Simulation summary

1. rearranged form of amorphous InGaZnO4 with OH, after replacing 6.9 OH per nm² by F, reaction OH(surface) + HF(g) → F(surface) + H2O(g), 1.16 nm² cell: HSE06//r2SCAN+rVV10 (remark: not checked against measurements; one patch of a glass that a learned potential made) coverage-averaged reaction energy, 0 → this coverage -0.17 eV, average reaction energy from 5.2 per nm² to this coverage -0.02 eV
2. [Ni(HSO4)(H2O)5]+ (solvent: water), octahedral, triplet, ligand bound by 1 sulfuryl O, protonated at sulfuryl O; ligand, in any protonation state: sulfate: B3LYP-D4/C-PCM with 12 explicit outer waters mean bond length from Ni to the ligand's sulfuryl O 2.161 Å, ⟨r(Ni–OH2)⟩ 2.094 Å, number of H-bonds donated by the solute to the outer waters 9, number of H-bonds accepted by the solute from the outer waters 6
3. Cl-passivated Si(100)-2×1 with each dimer atom bonded to one Cl, reaction Cl* + Ge2H6 → H* + GeH2(GeH3)Cl, cell footprint 1.18 nm², gas pressure set to 10 Pa: transition-state theory on r2SCAN+rVV10 (remark: this method missed its lab check on sticking probabilities) Ea(from adsorbed state, 250 °C) in the Arrhenius rate law 1.55 eV, log10 of the prefactor of the reaction from the adsorbed state in s⁻¹ at 250 °C 11.4, log10[k(250 °C)/s⁻¹] for the adsorbed precursor state reacting -3.5, log10 of the back-reaction rate constant in s⁻¹ at 250 °C 1.5, log10 of the reactive sticking coefficient at 250 °C -17.5
4. benzene adsorbed on hydroxylated monoclinic HfO2(-111), with 2.3 terminal OH and 2.3 bridging OH per nm², molecular adsorption, coverage 0.76 nm⁻²: r2SCAN+rVV10 Bader net charge on the adsorbed molecule or its fragments 0.04 e, vacuum level shift upon adsorption -0.17 eV
5. gas-phase reaction Al(MeCp)I2 → AlI2 + MeCp: r2SCAN-D4//PBE0-D3(BJ) (remark: not checked against measurements) 298 K enthalpy of reaction 293.7 kJ mol⁻¹
6. amorphous In2O3, O atom (neighbours In at 2.09 Å (which has 5 O), In at 2.18 Å (5 O), In at 2.29 Å (5 O), In at 2.45 Å (7 O); 2.47 Å from the defect) at an O vacancy holding one H (charge +1; as H on metal; the missing O was bonded to 3 In; nearest metals In at 1.6 Å, In at 2.2 Å, In at 2.4 Å, In at 3.1 Å and In at 3.8 Å): LAK ΔSCF on r2SCAN geometries (remark: not checked against measurements; a learned potential made the glass; includes a lasting rearrangement of the glass; without the cell's charged background, about 0.2 eV higher per unit of positive charge) O 1s BE shift vs. mean O BE of the defect-free film 0.04 eV
7. hydrogen-passivated Ge(100)-2×1 surface with one hydrogen atom on each dimer atom, etch step (*Ge)2(*GeH)GeH + HF(g) + NH3(g) → (*Ge)2(*GeH)GeF + H2(g) + NH3(g) (HF replacing H, with NH3 as the proton's relay), computational cell spanning 1.28 nm² in the surface plane: r2SCAN+rVV10 change in zero-point energy from the adsorbed reactant to the transition state -0.08 eV, ZPE(TS) − ZPE(separated reactants) 0.07 eV, ΔE_ZPE (coadsorption of both molecules, before reaction) 0.15 eV, zero-point correction ΔE_ZPE to the energy of reaction from isolated reactants to isolated products -0.12 eV
8. self-localized holes in the peroxide configuration (q = +2) in an amorphous Ga-Zn-O network with 2 Ga to every 1 Zn, on atoms up to a few Å from a valence-band-edge O atom initially bound to Ga at 1.85 Å and to Zn at 1.91 and 1.94 Å: HSE06 (remark: a learned potential made the glass; not checked against measurements, and a related check on crystals missed; one site in one model) (2+/0) transition level below the conduction band 2.74 eV, (2+/0) transition level above the valence band 0.57 eV
9. self-adatom on Ru(0001) precovered with 3.9 C atoms nm⁻², 1.02 nm² of surface per periodic cell: rev-vdW-DF2 (remark: the search may have missed a lower arrangement of the layer) net adsorbate charge (Bader partitioning of the electron density) 0.25 e, change in surface work function after adsorption -0.65 eV, highest adsorbate normal-mode frequency (harmonic approximation) 245 cm⁻¹
10. rutile TiO2 with 1 Al for Ti and 1 V for Ti in 16 formula units, lowest arrangement found, stress-free, space group Cm, the ideal rutile cell's axes a ≤ b: LDA (remark: not checked against measurements) unit-cell edge length a 4.542 Å, b lattice parameter 4.542 Å, unit-cell edge length c 2.908 Å, cell volume divided by the number of formula units 29.99 Å³, max(abs(α − 90°), abs(β − 90°), abs(γ − 90°)) 0.4 degrees
11. amorphous gallium-zinc oxide (1:1 Ga:Zn), Zn atom (neighbours O at 1.91, 1.94, 2.00 and 2.13 Å; nearest metal Zn at 2.77 Å; 5.2 Å from the defect) at an O vacancy (charge +1; the missing O was bonded to 1 Ga and 3 Zn; nearest metals Ga at 1.9 Å, Zn at 2.5 Å, Zn at 2.6 Å, Zn at 2.7 Å and Ga at 3.6 Å): HSE06 on r2SCAN geometries (remark: not checked against measurements; a learned potential made the glass; the isotropic part lacks core polarization; this form is never the stable one in HSE06) ⁶⁷Zn Fermi contact coupling constant 7.9 MHz, principal value of A(⁶⁷Zn) with the smallest magnitude 7.2 MHz, intermediate-magnitude principal value of the ⁶⁷Zn hyperfine tensor 7.4 MHz, largest-magnitude ⁶⁷Zn A-tensor principal component 9.1 MHz
12. h-BN, V_{N} center, at the measured lattice, charge -1, atom: B with 3 N at 1.43 to 1.45 Å, 2.9 Å from the defect: PBEsol ΔSCF on r2SCAN geometries (remark: such values missed their lab check, which had only other elements) ΔBE(B 1s) vs. defect-free bulk -1.71 eV
13. an isolated pair of neutral La and Bi atoms, lowest electronic state found, relative to the separate atoms: scalar-relativistic Hartree-Fock (remark: not checked against measurements; lacks spin-orbit coupling, which matters here) potential energy of interaction with the atoms 2 Å apart 11.27 eV, potential energy of interaction with the atoms 2.2 Å apart 4.971 eV, potential energy of interaction with the atoms 2.4 Å apart 1.887 eV, potential energy of interaction with the atoms 2.6 Å apart 0.487 eV
14. gas-phase reaction TiCp(OH)3 → TiCp(OH)2 + OH: a collision-limit estimate on r2SCAN-D4//PBE0-D3(BJ) (remark: not checked against measurements) log₁₀ of the upper-bound high-pressure-limit rate coefficient in s⁻¹ at 200 °C -26.7, log₁₀ of the upper-bound high-pressure-limit rate coefficient in s⁻¹ at 300 °C -18.9, log₁₀ of the upper-bound high-pressure-limit rate coefficient in s⁻¹ at 400 °C -13.5
15. polar o-Hf0.5Zr0.5O2 with 6.25% of the cations replaced by Dy and 1.56% of the O sites left vacant as compensation, unstressed, one Hf15Zr15Dy2O63 special quasi-random structure, single-domain, long axis labelled 1, positive 3 along the polarization relative to the fluorite parent phase: r2SCAN+rVV10 (remark: not checked against measurements) C11 374 GPa, C22 383 GPa, C33 377 GPa, C23 126 GPa, C13 116 GPa, C12 150 GPa
16. a-InGaZnO (In:Ga:Zn = 1:3:6), In atom (bonded to 4 O and 1 H; to 5 O without the defect; 1.83 Å from the defect) at an O vacancy holding two H (charge 0; as two H on metals; the missing O was bonded to 1 In, 1 Ga and 1 Zn; nearest metals Ga at 2.2 Å, Zn at 2.2 Å, In at 2.3 Å, Zn at 3.3 Å and Zn at 3.5 Å): HSE06 on r2SCAN geometries (remark: such values missed their lab check, which had only other elements; a learned potential made the glass) QCC C_Q for In-115 236 MHz